Simulation summary

With PBEsol ΔSCF on r2SCAN+rVV10 geometries, we obtain for a surface Ni atom (bonded to 6 Al and 3 Ni, and to W of the adsorbate; 0.2 Å below the adsorbate-free surface's top heavy atom) beside intact adsorbed WCl6 on bare NiAl (110) substrate (surface coverage 1.08 nm⁻²) (remark: its lab check passed, but had no case like this; partly dissociated, with a bond stretched by over 18%; may be in another magnetic state; at best metastable, as a reacted form is lower) a Ni 2p3/2 core-level binding energy (CLBE, Fermi-level reference, aligned to one measured peak) of 852.92 eV and a Ni 2p3/2 relative binding energy (substrate line set to zero) of 0.05 eV.

With r2SCAN ΔSCF on r2SCAN+rVV10 geometries, we obtain for a surface Ni atom (bonded to 9 Ni, and to N of the adsorbate; 0.1 Å above the adsorbate-free surface's top heavy atom; one of 4 alike) beside the adsorbed product of the step N2H4 → NH2* + NH2* (N2H4 dissociates at its N-N bond) on bare Ni(111) (coverage 1.20 per nm²) (remark: its calibration, in a metal, may not carry over; the product may have lower forms; about the mean of a spin-split line) a Ni 2p3/2 core-level binding energy (CLBE, Fermi-level reference, aligned to one measured peak) of 852.25 eV.